Compound  System  Method  r(Cd–Cl) [Å]  Cd–O(hydroxide) bond distance [Å]
CdCl3(OH)²⁻ ion in water solution  tetrahedral, singlet  B3LYP-D4/C-PCM with no outer waters  2.535  2.180